Simulation summary

## cubic PdAsS [P2₁3]
DFT-r2SCAN results
ρ_calc: 6.58 g cm⁻³
formation energy with respect to competing phases: -52 meV per atom
cohesive energy: 3.71 eV/atom
DOS at the Fermi level: 0.48 per eV per atom

## CaGeO₃ perovskite [Pnma]
DFT-r2SCAN results
ρ_calc: 5.14 g cm⁻³
formation energy with respect to competing phases: 60 meV per atom
cohesive energy: 5.34 eV/atom
experiment: density = 5.17 g/cm³ (perovskite)

## orthorhombic Sr₂LaTa₃O₁₁ [Immm]
DFT-r2SCAN results
ρ_calc: 7.04 g cm⁻³
formation energy with respect to competing phases: 24 meV per atom
cohesive energy: 7.06 eV/atom

## orthorhombic Ga₂AlN₃ [Cmc2₁]
rev-vdW-DF2 results
ρ_calc: 5.12 g cm⁻³
formation energy with respect to competing phases: 2 meV per atom

## CaSn2O3 [Pnma]
r²SCAN+rVV10 results
ρ_calc: 5.03 g cm⁻³
formation energy with respect to competing phases: 114 meV per atom
cohesive energy: 4.98 eV/atom

## orthorhombic K₂Zn₃SnP₄ [C222]
r²SCAN+rVV10 results
ρ_calc: 3.79 g cm⁻³
formation energy with respect to competing phases: 74 meV per atom
cohesive energy: 2.84 eV/atom

## CdTi3N2 [P63/mmc]
DFT-r2SCAN results
ρ_calc: 6.20 g cm⁻³
formation energy with respect to competing phases: 20 meV per atom
cohesive energy: 5.50 eV/atom
DOS at the Fermi level: 0.29 per eV per atom

## monoclinic Zn₂MoO₄(SO₃) [P2₁]
DFT-r2SCAN results
ρ_calc: 4.25 g cm⁻³
formation energy with respect to competing phases: 65 meV per atom
cohesive energy: 4.56 eV/atom